Calculated properties

transition-state theory on HSE06-D3(BJ)//r2SCAN+rVV10 predicts that the reaction O-[C3H9Si]* + Hf(NMe2)4 → O-Hf(NMe2)3* + [C3H9Si]NMe2 (Hf(NMe2)4 = tetrakis(dimethylamido)hafnium) at a full inhibitor layer of (dimethylamino)trimethylsilane (bound by SiMe3(NMe2) + H* → SiC3H9* + C2H7N; 3.4 per nm²), less one molecule per cell, on amorphous TiO2 with 4.1 OH per nm² (1.46 nm² cell, gas at 10 Pa) (remark: not checked against measurements; an unconfirmed saddle; one patch of a glass that a learned potential made; with estimated vibrations) has a log10 of the rate constant of the reaction from the adsorbed state in s⁻¹ (250 °C) of -11.1.